DFT results

compound & case & functional & remark & initial-state In 1s core-level shift (CLS) from the mean In binding energy in the defect-free film [eV] & initial-state indium 1s core-electron binding energy minus that of the same atom without the defect [eV] \\
\hline
InGaZnO$_{4}$ in a low-density amorphous state at 4.75 g/cm³ & In atom (neighbours O at 2.07, 2.10, 2.13, 2.15 and 2.17 Å; nearest metal Ga at 3.02 Å; 2.26 Å from the defect) at an O vacancy (charge +2; the missing O was bonded to 1 In, 1 Ga and 1 Zn; nearest metals Zn at 2.0 Å, In at 2.3 Å, Ga at 2.9 Å, Zn at 3.2 Å and Ga at 3.3 Å) & r²SCAN & not checked against measurements; a learned potential made the glass; without the cell's charged background, about 0.2 eV higher per unit of positive charge; with the core hole its sign may differ & 0.49 & 0.54 \\